With r²SCAN+SOC, we obtain for a neutral vacant Ir site (Va(Ir)) (site 3 of 5) in orthorhombic Nb5Ir7 in Pmm2 (24-atom cell, Ir-rich growth conditions) (remark: doubtful: it includes the strain energy of another functional's geometry) a defect formation enthalpy ΔH_f of 2.43 eV.
With LDA, we obtain for neutral O in an interstitial position (O(i)) in orthorhombic Ga5AlSb6 in Pmm2 (24-atom supercell, elemental reference states) a defect formation enthalpy ΔH_f of -2.14 eV.
Calculations on a neutral In vacancy (site 2 of 2) in In2GaN3 in P31m (36-atom cell, from the pure elements) with LDA (remark: doubtful: it includes the strain energy of another functional's geometry) yield a defect formation enthalpy ΔH_f of 6.37 eV.
Calculations on a neutral vacant Hf site (Va(Hf)) in tetragonal HfRh4Zn2Ga in P4/mmm (32-atom supercell, elemental reference states) with HSE06 (remark: doubtful: it includes the strain energy of another functional's geometry) yield a defect formation enthalpy ΔH_f of 5.51 eV.
Calculations on a neutral Mg vacancy (next to 1 Au, 6 Mg and 3 Rh) in Mg8Rh2Au in P-1 (33-atom cell, from the pure elements) with PBEsol yield a defect formation enthalpy ΔH_f of 1.10 eV.
With LDA, we obtain for neutral interstitial Se (Se(i)) in orthorhombic Cs2MnSe2 in Ibam (30-atom supercell, elemental reference states) (remark: not the ground state; doubtful: it includes the strain energy of another functional's geometry) a defect formation enthalpy ΔH_f of 0.06 eV.
Calculations on neutral antisite Pd on the In sublattice (Pd(In)) (next to 7 Pd and 1 Pt) in rhombohedral PtPd3In4 in R-3m (32-atom supercell, elemental reference states) with r²SCAN+SOC (remark: doubtful: it includes the strain energy of another functional's geometry) yield a defect formation enthalpy ΔH_f of 0.24 eV.
With PET-OMat-S (machine-learned potential), we obtain for a neutral Fe-on-Pt antisite (next to 4 Fe, 4 Ni and 4 Pt) in Fe2Pt3Ni3 in I4122 (32-atom cell, from the pure elements) a defect formation enthalpy ΔH_f of 0.23 eV.